First-principles data

Q: What does optB86b-vdW on r2SCAN geometries give for dissolved Ru in divanadium nitride (space group P-31m) (rich conditions defined by equilibrium with the elemental solids or by vacancy formation energies falling to zero, other intermetallic or compound phases disregarded) (remark: not checked against measurements)?
A: The equilibrium activation energy of diffusion as an interstitial, from its most stable site (V-rich) is 4.57 eV and the equilibrium activation energy of diffusion as an interstitial, from its most stable site (N-rich) is 6.22 eV.

Q: What does a collision-limit estimate on r2SCAN-D4//PBE0-D3(BJ) give for the gas-phase reaction Sn(OtBu)2 → Sn(OtBu) + OtBu (remark: not checked against measurements)?
A: The log10 of an upper bound on the high-pressure rate constant in s⁻¹ (200 °C) is -16.8, the log10 of an upper bound on the high-pressure rate constant in s⁻¹ (300 °C) is -10.3 and the log10 of an upper bound on the high-pressure rate constant in s⁻¹ (400 °C) is -5.8.

Q: What does r2SCAN ΔSCF on r2SCAN+rVV10 geometries give for an F atom (in C2HF3O2; bonded to C; one of 3 alike) of reacted CF3COOH (inserted into a surface Si-Si bond) on dimerized Si(100) (2×1) with a monolayer of H, one on each dimer atom (areal coverage of 0.85 per square nanometer) (remark: not checked against measurements; other products may be lower)?
A: The core-level F 1s binding-energy shift (relative to F bonded to C in gaseous CF3COOH) is -1.86 eV, the initial-state part of the F 1s shift (relative to F bonded to C in gaseous CF3COOH) is -0.28 eV and the final-state (screening) part of the F 1s shift (relative to F bonded to C in gaseous CF3COOH) is -1.58 eV.

Task: estimate the harmonic transition-state theory on rev-vdW-DF2 result for the reaction SiCl* + H* → HCl* + Si* on Co/Si-terminated CoSi(100) precovered with 16.2 Si per nm² (1.17 nm² cell) (remark: this method missed its lab check on clean surfaces' barriers; the surface itself rearranges; the layer rearranges into a lower form than its reference; the barrier may be far too high, as the path may not begin at the reactant's lowest pose; the layer is metastable).
Answer: log10 of the backward rate constant in s⁻¹ (300 °C, per site at unit coverages) 5.3

Task: estimate the r2SCAN-D4/SMD//B3LYP-D4 result for the cleavage of the Si–N bond of the silicon nitride cluster model Si(NH2)2F-NHSiH3 by HF in aqueous solution (1 further explicit water, etchant at 1 mol/L, associative path) (remark: this method missed its lab check; the change with temperature is unreliable; probably overstates the barrier, as another protonated group would leave first; ωB97M-V's Si-N barriers are far below those from measured etch rates).
Answer: log10 of the Eyring rate per bond in s⁻¹ (80 °C, 1 mol/L of etchant) 2.2

Q: What does hybrid DFT (HSE06) give for a nickel atom occupying a gallium lattice site in β-gallium sesquioxide (charge -1, spin 1, on the Ga site with 6 O at a mean 2.00 Å, about Cs symmetry, nucleus: O with 2 Ga at 1.80 Å and 1 Ni at 2.01 Å, 2.01 Å from the atom with the most spin)?
A: The isotropic ¹⁷O hyperfine coupling a is -28.7 MHz, the axial ¹⁷O hyperfine coupling b (A∥ = a + 2b) is -3.33 MHz, the quadrupole coupling eQVzz/h of ¹⁷O is 6.52 MHz, the field-gradient asymmetry η is 0.26, the net spin on the atom (in its Voronoi cell) is 0.030 electrons and the net s spin on the atom (in its PAW sphere) is 0.006 electrons.

Q: What does DFT (r2SCAN) give for a Ga atom (bonded to 4 O; 3.16 Å from the defect) at an O vacancy holding one H (charge -1; as H on metal; the missing O was bonded to 2 Ga and 1 Zn; nearest metals Ga at 2.0 Å, Ga at 2.2 Å, In at 2.6 Å, Zn at 2.6 Å and Ga at 3.3 Å) in InGaZnO4 (amorphous, low density, 5.24 g/cm³) (remark: not checked against measurements; a learned potential made the glass; it may ionize in a larger cell; metals trap two of the electrons, and in HSE06 such forms are almost never as stable as charge +1; without the cell's charged background, about 0.2 eV higher per unit of positive charge; with the core hole its sign may differ)?
A: The initial-state Ga 1s binding-energy shift (relative to its element's mean in the defect-free film) is 0.06 eV and the initial-state Ga 1s binding-energy shift (relative to the same atom without the defect) is -0.03 eV.

Task: estimate the transition-state theory on ωB97M-V//r2SCAN+rVV10 result for tricarbonyl(trimethylenemethane)ruthenium adsorbed on a full inhibitor layer of aniline (bound by aniline + OH* → C6H6N* + H2O; 4.5 per nm²) on amorphous Al2O3 with 7.2 OH per nm² (1.11 nm² cell) (remark: not checked against measurements; one patch of a glass that a learned potential made; the slab has a lower form; with estimated vibrations).
Answer: log10 of the rate constant of molecular desorption in s⁻¹ (150 °C) 12.6

Q: What does DFT (PBEsol) give for layered hexagonal GaN doped with 33.3 cat% La, held flat (lattice-matched in plane to wurtzite (0001), biaxially strained by +2%, one SQS supercell (Ga32La16N48)) (remark: not checked against measurements)?
A: The energy relative to the wurtzite film is 277.0 meV per formula unit.

Q: What does ωB97M-V//ωB97X-D3(BJ) give for the gas-phase dissociative electron attachment e⁻ + Mo(MeCp) → Mo⁻ + MeCp (remark: not checked against measurements)?
A: The thermochemical threshold energy at 0 K is 1.62 eV.

Task: estimate the DFT (r2SCAN) result for O-vacancy defect near the interface of an amorphous SiO2 film on amorphous InGaZnO4 (4.3 Å deep in the a-InGaZnO4 layer measured from interface 2, bonded to 4 Zn) (remark: one site in one model; a metastable level in HSE06; the glass itself may hold the carrier; includes a wider rearrangement of the stack; the same calculation in HSE06 missed its lab check).
Answer: transition level above valence band of amorphous InGaZnO4 (+1/0) 0.84 eV

Task: estimate the rev-vdW-DF2 result for AlMeCl2 adsorbed on Ru(0001), with a quarter layer of O in hcp hollows (2×2) (0.99 intact molecules per nm²) (remark: not checked against measurements; counts from the monomer, though the vapour can be largely dimers).
Answer: adsorption energy (negative if bound) -2.14 eV